DFT results

formula; space group; theory; result
Mo3W2Nb; Imma, No. 74; DFT-r2SCAN; energy of formation -0.05 eV per atom
C7H6Cl3NO; P212121; r2SCAN+rVV10; "mean Bader basin volume (C) 9.5 Å³; mean Bader basin volume (H) 6.4 Å³; mean Bader basin volume (O) 17.0 Å³; mean Bader basin volume (N) 11.2 Å³; mean Bader basin volume (Cl) 28.2 Å³"
GdNaCs2F6; Fm-3m, No. 225; DFT-r2SCAN; "energy above hull 0.0 meV/atom; cohesive energy 4.72 eV/atom; density 4.96 g/cm³"
TaSnTi2O8; Cmmm, No. 65; r2SCAN+U; "log moment slope with log volume 0.36; hydrostatic bulk modulus 226 GPa"
YDy3Li4S8; R-3m, No. 166; DFT-r2SCAN; "electrons per atom (filled shells, Dy 5d) 1.8; electrons per atom (filled shells, Y 4d) 1.8; electrons per atom (filled shells, S 3p) 4.9; band centre from the valence band top (filled shells, S 3p) -1.78 eV"
AgZn2; Cmcm; DFT-r2SCAN; "nearest neighbours (Zn–Zn) 2.67 Å; nearest neighbours (Ag–Zn) 2.74 Å"
lanthanum sulfide chloride; P4/nmm, No. 129; r2SCAN+rVV10; "electrons per atom (filled shells, La 5d) 1.6; electrons per atom (filled shells, La 4f) 0.2; band centre from the valence band top (filled shells, La 4f) -1.33 eV; electrons per atom (filled shells, S 3p) 4.7; band centre from the valence band top (filled shells, S 3p) -1.42 eV; electrons per atom (filled shells, Cl 3p) 5.5"
AlOsNbMg; F-43m, No. 216; DFT-r2SCAN; mean electron mass 0.34 electron masses
SnAlAsO6; P-31c, No. 163; DFT-HSE06; calculated band gap 3.73 eV
Bi8Ag3Sr4; P-4m2, No. 115; r2SCAN+rVV10; "colour CIELAB (L*) 77; colour CIELAB (a*) 12; colour CIELAB (b*) 37; colour CIELAB (C*) 38"
Ru2WTa3; P4/mmm, No. 123; DFT-r2SCAN; net spin moment (with spin-orbit coupling) 0.25 μB per formula unit
Mg2NaK3F9; P-3m1, No. 164; DFT-r2SCAN; states at the Fermi level per eV per atom of its element (F 2p) 1.14